formula  space group  method  result
C6H13Cl2Fe2NO11  Cc, No. 9  r2SCAN+U+rVV10  electric field gradient V_zz at N 1.76 ×10²¹ V/m²; EFG asymmetry parameter η at the N site 0.30; magnitude of the N quadrupole coupling constant 0.869 MHz; maximum nitrogen nuclear quadrupole resonance (NQR) frequency 0.716 MHz
C18H12ClCu2N4O2  Ama2, No. 40  r2SCAN+rVV10  electric field gradient V_zz at O 10.8 ×10²¹ V/m²; EFG asymmetry parameter η at the O site 0.58; magnitude of the O quadrupole coupling constant 6.69 MHz; maximum oxygen nuclear quadrupole resonance (NQR) frequency 1.90 MHz; electric field gradient V_zz at Cl 4.99 ×10²¹ V/m²; EFG asymmetry parameter η at the Cl site 0.15